{"compound": "clean W(110) surface", "system": "reaction [C5H14NSi]* + HfCp(NMe2)3 → NMe2* + [C5H14NSi]Hf(C5H5)(NMe2)2* (HfCp(NMe2)3 = (cyclopentadienyl)tris(dimethylamido)hafnium) at a full inhibitor layer of (dimethylamino)trimethylsilane (bound by SiMe3(NMe2) → SiC5H14N* + ½ H2; 2.0 per nm²), surface cell area 1.48 nm², p = 10 Pa", "method": "transition-state theory on rev-vdW-DF2//r²SCAN+rVV10", "remark": "not checked against measurements; from a constrained structure, not a true saddle; with estimated vibrations", "log10 of the rate constant of the reaction from the adsorbed state in s⁻¹ (250 °C)": -21.4}
{"compound": "amorphous HfO2 with 6.7 OH per nm²", "system": "reaction O-[C3H9Si]* + Hf(NMe2)4 → O-Hf(NMe2)3* + [C3H9Si]NMe2 (Hf(NMe2)4 = tetrakis(dimethylamido)hafnium) at a full inhibitor layer of hexamethyldisilazane (bound by SiMe3(NHSiMe3) + H* → SiC3H9* + SiC3H11N; 2.5 per nm²), less one molecule per cell,, 1.19 nm² cell, gas at 10 Pa", "method": "transition-state theory on ωB97M-V//r²SCAN+rVV10", "remark": "not checked against measurements; from a constrained structure, not a true saddle; one patch of a glass that a learned potential made; other bonds change too; with estimated vibrations", "log10 of the rate constant of the reaction from the adsorbed state in s⁻¹ (250 °C)": -0.7}